According to PBEsol on rescaled r²SCAN geometries, a pair of substitutional titanium (replacing ruthenium) and interstitial oxygen atoms in Ru (space group No. 194) (96-site supercell, pair separation 2.74 Å, 3 common host neighbors, O coordinated by 4 Ru) (remark: not checked against measurements; may not be converged with the k-mesh) has a pair binding energy (positive when binding is favorable) of 0.071 eV.

At the r²SCAN level, the F_Mo–F_Mo pair (both F atoms off-center) in Mo (space group No. 229) (108 sites, pair separation 2.32 Å, site-to-site distance 2.73 Å, zero shared host neighbours, each F 4-fold coordinated by Mo) (remark: this method missed its lab check on indium's pairs in Cu and Ag; may include binding to the vacancy beside F; the interaction reaches far, so further shells and periodic images may matter) shows a pair binding energy (positive when binding is favorable) of 2.121 eV.